Calculated properties

hydrogen at 100 °C in palladium with 1000 vacancies per million lattice sites by PBE with harmonic solubility and trapping → log10 of the apparent Sieverts' constant in mol/(m³ Pa^½) 2.36